Crystal  System  Method  Remark  Result
three-reactant thermal ALD of molybdenum on the Mo(110) facet, with a Mo(C6H6)2 dose, then an O2 dose, then a NH3 dose  doses: 10 Pa for 2 s then 100 Pa for 10 s then 100 Pa for 10 s, with 5 s purges  a mean-field microkinetic model on optB88-vdW//rev-vdW-DF2 (worse than guessing on published processes)  this model missed its lab check; the model has no sink for the precursor's carbon, so any that stays limits growth; saturation is unsure, as dense layers rebuild the surface; no growth of Mo, with solid MoO2 favoured; that may be false, as this functional puts deposition too far uphill; the lack of growth may be false, as a ligand can't leave in the model  net growth per cycle (GPC) of Mo at 100 °C 0.00 atoms/nm²; net growth per cycle (GPC) of Mo at 200 °C 0.00 atoms/nm²; net growth per cycle (GPC) of Mo at 300 °C 0.00 atoms/nm²
thermally activated (plasma-free) ALD of Mo3Si on Mo3Si(110) with Si termination, half-cycles in the order MoCl4, SiH3CH3  doses: 10 Pa for 2 s then 100 Pa for 10 s, with 5 s purges  a mean-field microkinetic model on r2SCAN+rVV10//rev-vdW-DF2 (worse than guessing on published processes)  this model missed its lab check; saturation is unsure, as dense layers rebuild the surface; no growth of Mo3Si, with solid C favoured; that may be false, as this functional puts deposition too far uphill; not yet steady  net growth per cycle (GPC) of Mo at 100 °C 0.0055 atoms/nm²; net growth per cycle (GPC) of Si at 100 °C 0.017 atoms/nm²; net growth per cycle (GPC) of Mo at 200 °C 0.00 atoms/nm²; net growth per cycle (GPC) of Si at 200 °C 0.00 atoms/nm²
thermal ALD cycle MoF5 → purge → SiH3N(CH3)2 → purge for MoSi2 on Si-terminated MoSi2(112) of the tetragonal phase  doses: 10 Pa for 2 s then 100 Pa for 10 s, with 5 s purges  a mean-field microkinetic model on RPBE//rev-vdW-DF2 (worse than guessing on published processes)  this model missed its lab check; growth from the precursor alone may be false; saturation is unsure, as dense layers rebuild the surface; no growth of MoSi2; that may be false, as this functional puts deposition too far uphill  net growth per cycle (GPC) of Mo at 100 °C 0.00 atoms/nm²; net growth per cycle (GPC) of Si at 100 °C 0.00 atoms/nm²; net growth per cycle (GPC) of Mo at 300 °C 0.00 atoms/nm²; net growth per cycle (GPC) of Si at 300 °C 0.00 atoms/nm²